compound & symmetry & system & theory & H − H(P6222) [meV/atom] \\
\hline
quartz (silicon(IV) oxide) & P3$_{2}$21, trigonal & pressurized to 5 GPa & non-SCC DFTB (tight binding) & -46.04 \\